Computed values

Within r²SCAN, orthorhombic Hg<sub>5</sub>STe<sub>4</sub> in Imm2 is found to have a longest distance from Hg to its first shell of neighbours of 2.877 Å.
C12H10Cl2HgN2O4 in P-1 (-3% biaxial strain in the (001) plane) was studied in HSE06+D3, where its longest distance from Hg to its first shell of neighbours equals 2.926 Å.
Cd2HgZnS4 in Pm (-1.5% biaxial strain in the (001) plane) was studied in r²SCAN, where its longest distance from Hg to its first shell of neighbours equals 2.548 Å and its strain normal to the (001) plane equals 1.625 %.
orthorhombic SrMg<sub>2</sub>Hg<sub>6</sub> in Immm (+3.6% (001) biaxial strain) was studied in r²SCAN, where its longest distance from Hg to its first shell of neighbours equals 4.012 Å and its strain normal to the (001) plane equals -2.886 %.